formula & space group & theory & result \\
\hline
Cu$_3$SiAsSe$_3$ & Pmn2$_1$ & r2SCAN meta-GGA & volume per atom 20.4 Å³/atom \\
ScNiGa$_2$ & Cmcm & r2SCAN meta-GGA & incompressibility 119 GPa \\